Computed values

Within LC-ωPBE-D3(BJ)/SMD//B3LYP-D4, the aqueous cleavage of the Ge-O bond of Ge(GeH3)2(OH)-OGeH3 (a cluster model of germanium's native oxide) by HF with H3O⁺ (3 extra explicit H2O, [preassociated etchant] = 1 M, direct route, no adduct) (remark: this method missed its lab check) is found to have a relative Gibbs energy of the pre-reactive complex (25 °C, separated reactants as zero) of 6.1 kJ mol⁻¹, a ΔG‡ relative to separated reactants (Ge–F forming, Ge–O breaking, 3 H transfers, 25 °C) of 20.1 kJ mol⁻¹ and a Gibbs free energy change from the separated reactants to the product complex at 25 °C of -6.3 kJ mol⁻¹.
the aqueous cleavage of the Si-As bond of SiF3-AsH2 (a cluster model of arsenic-doped silicon) by water (3 further explicit waters, in pure water, associative path) was studied in DLPNO-CCSD(T)/CBS//B3LYP-D4 plus ωB97M-V/SMD solvation (remark: this method missed its lab check), where its relative Gibbs energy of the pre-reactive complex (25 °C, separated reactants as zero) equals 34.9 kJ mol⁻¹, its Gibbs energy change from the separated reactants to the first intermediate (adduct) at 25 °C equals 27.1 kJ mol⁻¹, its G(INT2, adduct) − G(separated reactants) at 25 °C equals 33.1 kJ mol⁻¹, its ΔG of TS3 vs. separated reactants (Si-As bond breaking, 2 H transfers, 25 °C) equals 68.1 kJ mol⁻¹ and its Gibbs free energy change from the separated reactants to the product complex at 25 °C equals -44.4 kJ mol⁻¹.
Within LC-ωPBE-D3(BJ)/SMD//B3LYP-D4, aqueous Si–Si hydrolysis of the silicon model cluster SiH2(SiH3)–SiH3 (etchant at 1 mol/L, no additional explicit waters, direct adduct-free path) (remark: this method missed its lab check) is found to have a relative Gibbs energy of the pre-reactive complex (25 °C, separated reactants as zero) of 10.9 kJ mol⁻¹, a free-energy level of the transition state relative to the separated reactants, Si-O bond making with Si-Si scission and H transfer, 25 °C of 193.2 kJ mol⁻¹ and a Gibbs free energy change from the separated reactants to the product complex at 25 °C of -36.4 kJ mol⁻¹.
Within PBE0-D3(BJ)/SMD//B3LYP-D4, the wet chemical oxidation of the Si-Si bond of Si(SiH3)(OH)2-SiH3 (Si cluster model) with aqueous H2O2 (no additional explicit waters, 1 M etchant, concerted oxidation) (remark: this method missed its lab check) is found to have a relative Gibbs energy of the pre-reactive complex (25 °C, separated reactants as zero) of 19.5 kJ mol⁻¹, a Gibbs energy of the transition state relative to the separated reactants (2 Si-O bonds form, Si-Si breaks, O-O breaks and H transfer, 25 °C) of 113.9 kJ mol⁻¹ and a Gibbs free energy change from the separated reactants to the product complex at 25 °C of -515.9 kJ mol⁻¹.
Within ωB97M-V/SMD//B3LYP-D4, the aqueous cleavage of the Si-O bond of Si(C(CH3)3)(CH3)2-OSiH3 (a cluster model of a silylated oxide or low-k film) by HF2⁻ (3 further explicit waters, etchant at 1 mol/L, direct path with no adduct) (remark: this method missed its lab check) is found to have a relative Gibbs energy of the pre-reactive complex (25 °C, separated reactants as zero) of 27.2 kJ mol⁻¹, a Gibbs energy of activation Δ‡G at 25 °C referenced to the separated reactants (Si–F bond making, Si–O bond breaking, hydrogen transfer) of 97.1 kJ mol⁻¹ and a Gibbs free energy change from the separated reactants to the product complex at 25 °C of 26.2 kJ mol⁻¹.
Within r²SCAN-D4/SMD//B3LYP-D4, the aqueous cleavage of the Si-O bond of Si(OH)2F-OSi(OH)3 (a cluster model of SiO2) by F⁻ (1 further explicit water, etchant at 1 mol/L, associative path) (remark: this method missed its lab check; with so few waters the separated reactants lie too high, so the etchant seems too reactive) is found to have a relative Gibbs energy of the pre-reactive complex (25 °C, separated reactants as zero) of -51.1 kJ mol⁻¹, a G_rel of the 1st TS (forming Si–F bond, 25 °C, zero at separated reactants) of -30.8 kJ mol⁻¹, a ΔGIM relative to the sum of the isolated reactants (adduct intermediate, T = 25 °C) of -52.1 kJ mol⁻¹, a ΔG of TS2 vs. separated reactants (Si–O cleavage, 25 °C) of 9.7 kJ mol⁻¹ and a Gibbs free energy change from the separated reactants to the product complex at 25 °C of -47.7 kJ mol⁻¹.
Within LC-ωPBE-D3(BJ)/SMD//B3LYP-D4, HF-induced splitting of GeH(OH)2-SiH3 (SiGe model cluster) at its Ge–Si bond with H3O⁺ as co-reactant under aqueous conditions (3 more waters included explicitly, 1 mol dm⁻³ etchant with its components already associated, proceeds associatively) (remark: this method missed its lab check) is found to have a relative Gibbs energy of the pre-reactive complex (25 °C, separated reactants as zero) of 10.4 kJ mol⁻¹, a free energy of TS1 with respect to the isolated reactants at 25 °C (Ge–F formation with 2 H transfers) of 35.9 kJ mol⁻¹, a ΔGIM relative to the sum of the isolated reactants (adduct intermediate, T = 25 °C) of 7.8 kJ mol⁻¹, a Gibbs energy change from the separated reactants to transition state 2 (Ge–Si bond scission accompanied by 4 hydrogen transfers) at 25 °C of 184.9 kJ mol⁻¹ and a Gibbs free energy change from the separated reactants to the product complex at 25 °C of -8.0 kJ mol⁻¹.
the aqueous cleavage of the Si-O bond of Si(CH=CH2)(CH3)2-OSiH3 (a cluster model of a silylated oxide or low-k film) by water (in neat water with 3 additional explicit waters, direct route without adduct formation) was studied in ωB97M-V/SMD//B3LYP-D4 (remark: this method missed its lab check), where its relative Gibbs energy of the pre-reactive complex (25 °C, separated reactants as zero) equals 20.9 kJ mol⁻¹, its Gibbs free energy of the transition state (Si–O formation, Si–O cleavage and 4 H transfers) relative to the separated reactants at 25 °C equals 137.4 kJ mol⁻¹ and its Gibbs free energy change from the separated reactants to the product complex at 25 °C equals 31.4 kJ mol⁻¹.
hydrolysis of the Si–O bond in the SiGe cluster model SiH2(GeH3)-OH by H2O in aqueous solution (pure water, 3 explicit water molecules added, via the associative pathway) was studied in LC-ωPBE-D3(BJ)/SMD//B3LYP-D4 (remark: this method missed its lab check), where its relative Gibbs energy of the pre-reactive complex (25 °C, separated reactants as zero) equals 14.6 kJ mol⁻¹, its ΔGIM relative to the sum of the isolated reactants (adduct intermediate, T = 25 °C) equals 100.6 kJ mol⁻¹ and its Gibbs free energy change from the separated reactants to the product complex at 25 °C equals 13.5 kJ mol⁻¹.
Within ωB97M-V/C-PCM//B3LYP-D4, Ge cluster model Ge(GeH3)3-GeH3 undergoing Ge-Ge oxidation by ClO⁻ in water (oxidation by a one-step mechanism, 1 mol dm⁻³ etchant, 3 explicit water molecules added) (remark: this method missed its lab check) is found to have a relative Gibbs energy of the pre-reactive complex (25 °C, separated reactants as zero) of 40.5 kJ mol⁻¹, a Gibbs energy of the transition state relative to the separated reactants (2 Ge-O bonds form, Ge-Ge breaks and O-Cl breaks, 25 °C) of 114.7 kJ/mol and a Gibbs free energy change from the separated reactants to the product complex at 25 °C of -284.7 kJ mol⁻¹.
H3PO4-induced splitting of Si(OH)2F-OSi(OH)3 (SiO2 model cluster) at its Si–O bond with H3O⁺ as co-reactant under aqueous conditions (3 more waters included explicitly, 1 mol dm⁻³ etchant with its components already associated, proceeds associatively) was studied in LC-ωPBE-D3(BJ)/SMD//B3LYP-D4 (remark: this method missed its lab check), where its relative Gibbs energy of the pre-reactive complex (25 °C, separated reactants as zero) equals 10.9 kJ mol⁻¹, its G_rel of the 1st TS (forming Si–O bond, 25 °C, zero at separated reactants) equals 53.8 kJ mol⁻¹, its Gibbs energy change from the separated reactants to the first intermediate (adduct) at 25 °C equals 35.4 kJ mol⁻¹, its G(TS2) − G(separated reactants) for H transfer at 25 °C equals 60.1 kJ mol⁻¹, its G(INT2, adduct) − G(separated reactants) at 25 °C equals 53.6 kJ mol⁻¹ and its Gibbs energy ΔG of the Si–O bond-breaking transition state TS3 at 25 °C referenced to infinitely separated reactants equals 55.7 kJ mol⁻¹.
Within ωB97M-V/C-PCM//B3LYP-D4, Si–N bond cleavage in Si(CH3)2(NH2)-NHSiH3 (SiCN cluster model) by OH⁻ and N(CH3)4⁺ in aqueous solution (3 more waters included explicitly, 1 mol dm⁻³ etchant with its components already associated, proceeds associatively) (remark: this method missed its lab check) is found to have a relative Gibbs energy of the pre-reactive complex (25 °C, separated reactants as zero) of 33.7 kJ mol⁻¹, a G_rel of the 1st TS (forming Si–O bond, 25 °C, zero at separated reactants) of 63.2 kJ mol⁻¹, a ΔGIM relative to the sum of the isolated reactants (adduct intermediate, T = 25 °C) of 57.1 kJ mol⁻¹, a free energy of the second transition state (Si–N bond breaking and hydrogen transfer) with respect to the isolated reactants at 25 °C of 85.5 kJ mol⁻¹ and a Gibbs free energy change from the separated reactants to the product complex at 25 °C of -22.2 kJ mol⁻¹.
Within LC-ωPBE-D3(BJ)/SMD//B3LYP-D4, aqueous Ge–Si hydrolysis (cluster: Ge(SiH3)2(OH)-SiH3, model for: SiGe, reagent: H2O, assisting species: H3PO4) (with 3 extra water molecules treated explicitly, 1 mol L⁻¹ etchant, direct pathway involving no adduct) (remark: this method missed its lab check) is found to have a relative Gibbs energy of the pre-reactive complex (25 °C, separated reactants as zero) of 16.9 kJ mol⁻¹, a ΔG‡ relative to separated reactants (Ge–O forming, Ge–Si breaking, 2 H transfers, 25 °C) of 177.9 kJ mol⁻¹ and a Gibbs free energy change from the separated reactants to the product complex at 25 °C of 10.7 kJ mol⁻¹.
Within ωB97M-V/SMD//B3LYP-D4, the aqueous cleavage of the Si-O bond of Si(OH)3-OGa(OH)2(H2O) (a cluster model of a silicate of Ga) by HF2⁻ (3 further explicit waters, etchant at 1 mol/L, associative path) (remark: this method missed its lab check; includes the metal's uptake of water; the metal may hold too few waters; forms with a further bridge, which can be much lower, were left out) is found to have a relative Gibbs energy of the pre-reactive complex (25 °C, separated reactants as zero) of -15.0 kJ mol⁻¹.
Within ωB97M-V/SMD//B3LYP-D4, HF-induced splitting of Sc(OH)2(H2O)-OSc(OH)2(H2O) (Sc2O3 model cluster) at its Sc–O bond with H3O⁺ as co-reactant under aqueous conditions (pathway with the new ligand coordinating to the metal first, 3 additional explicit waters, preformed etchant complex at 1 mol/L) (remark: this method missed its lab check; includes the metal's uptake of water; the metal may hold too few waters; forms with a further bridge, which can be much lower, were left out) is found to have a relative Gibbs energy of the pre-reactive complex (25 °C, separated reactants as zero) of -173.9 kJ mol⁻¹, a G_rel of the 1st TS (forming Sc–F bond, 25 °C, zero at separated reactants) of -147.5 kJ mol⁻¹, a relative Gibbs energy ΔG of the intermediate (bond uncleaved, incoming non-water group bound to the metal, 25 °C, separated reactants as zero) of -204.8 kJ mol⁻¹, a ΔG of TS2 vs. separated reactants (Sc–O cleavage, 25 °C) of -157.5 kJ mol⁻¹ and a Gibbs free energy change from the separated reactants to the product complex at 25 °C of -191.6 kJ mol⁻¹.
Within ωB97M-V/C-PCM//B3LYP-D4, the aqueous cleavage of the In-O bond of InCl2(H2O)-OIn(OH)2(H2O) (a cluster model of In2O3) by F⁻ (3 further explicit waters, etchant at 1 mol/L, a path on which the metal first binds the new group) (remark: this method missed its lab check; includes the metal's uptake of water; the metal may hold too few waters; forms with a further bridge, which can be much lower, were left out) is found to have a relative Gibbs energy of the pre-reactive complex (25 °C, separated reactants as zero) of -92.0 kJ mol⁻¹, a G_rel of the 1st TS (forming In–F bond, 25 °C, zero at separated reactants) of -54.5 kJ mol⁻¹, a relative Gibbs energy ΔG of the intermediate (bond uncleaved, incoming non-water group bound to the metal, 25 °C, separated reactants as zero) of -104.4 kJ mol⁻¹, a ΔG of TS2 vs. separated reactants (In–O cleavage, 25 °C) of -53.5 kJ mol⁻¹ and a Gibbs free energy change from the separated reactants to the product complex at 25 °C of -74.6 kJ mol⁻¹.